TiO2 [#180] by PBE -> ΔE relative to P3121 0.00 meV per atom